When a neutral Ca interstitial in CaTeO4 in I41/a (24-atom cell, from the pure elements) is calculated with r²SCAN (remark: doubtful), the energy of formation is -2.32 eV.
When vacancy-ordered double perovskite Rb2TiCl6 in Fm-3m is calculated with PET-OMat-S+D3(BJ) (machine-learned potential), the polycrystalline longitudinal sound velocity is 2.949 km/s, the transverse wave speed c_T in a polycrystalline solid is 1.596 km/s and the θ_D^el is 176.0 K.
When calcium scandium platinum silicide (Ca₂ScPt₄Si₃) in C222 is calculated with PBEsol, the unit cell dimension a is 5.833 angstrom, the b is 5.873 angstrom and the c-axis length is 10.51 angstrom.
We ran SevenNet-0 (machine-learned potential) on Pt at the Rh position (Pt_Rh) in calcium rhodium nickel germanide (Ca₂RhNiGe₂) in P4̄m2 (1-in-4 replacement) and found that its substitution energy E_sub is 0.02 eV.
We ran HSE12 on a (101)-oriented film of intermetallic Ag₂Cu₃ (~8 Å thick) and found that its work function is 4.14 eV.
When Br at the Te position (Br_Te) (8-fold site) in thallium lead telluride (Tl₄PbTe₃) in I4/mcm (1-in-12 replacement) is calculated with r²SCAN (remark: doubtful), the substitution energy E_sub is -0.43 eV.
We ran r²SCAN on a neutral Tl vacancy in TlGeI3 in Pnma (40-atom cell) and found that its mean outward NN displacement Δr around the defect is 0.051 angstrom and its maximum displacement of a host atom from its unrelaxed position is 0.187 angstrom.
When intermetallic Hf₃Cu₂Zn₉ in C2/m is calculated with HSE06, the DOS within ~0.4 eV of E_F is 0.359 states/eV per atom.
We ran r2SCAN+SOC on Na at the Ta position (Na_Ta) in WC-type TaN (1-in-18 replacement) and found that its substitution energy E_sub is 3.94 eV.
When intermetallic Co₂Rh₃NiAl₆ in Immm is calculated with HISS (remark: doubtful: the cells may be in different spin or electronic states, so their differences needn't come from the stated change), the energy of mixing ΔE_mix (reference states: Rh₅NiAl₆ and Co₅NiAl₆, both in space group Immm) is 81.08 meV/atom.
When the (11-20) surface of NiAg2Cu4 in R3m (6.6 Å film) is calculated with r2SCAN+rVV10 (remark: doubtful: it includes the strain energy of another functional's geometry), the surface formation energy is 1.60 J/m2.
When a neutral O-site vacancy (V_O) (next to 1 Ti) in lead zirconium titanium oxide (Pb₃Zr₂TiO₉) in P3m1 (cell size N_atoms = 30) is calculated with HSE06, the calculated width of the largest electronic gap close to E_F is 1.850 eV and the calculated HOMO-LUMO energy gap ΔE_HL is 1.341 eV.